First-principles data

At the DFT (PBEsol) level, Zn4Sn4PNAs6 (P1) shows a mixing enthalpy with respect to C2 Zn2Sn2PAs3 and C2 Zn2Sn2NAs3 of 13.63 meV/atom.